First-principles data

## Pt2Cu2Te3S [I4/mmm]
r2SCAN results
remark: doubtful: the cell and its end members may not have kept one structure
PtCuTe2–PtCuS2 mixing energy (P4/mmm endmembers as reference): 66.89 meV per atom